Calculated properties

At the MACE-MPA-0 (machine-learned potential) level, Ta3Nb4N7 (P3m1) shows a single-crystal elastic constant C44 of 126.1 GPa and a polycrystalline Poisson's ratio ν (Hill average) of 0.312.
At the PET-MAD-S 1.6 (machine-learned potential) level, PdAl4Si (I41/amd) shows a single-crystal elastic constant C44 of 37.39 GPa, a polycrystalline Poisson's ratio ν (Hill average) of 0.344, a longitudinal wave velocity of the polycrystalline aggregate of 6.044 km s⁻¹, a transverse wave speed c_T in a polycrystalline solid of 2.949 km s⁻¹ and an elastic Debye temperature θ_D of 380.9 K.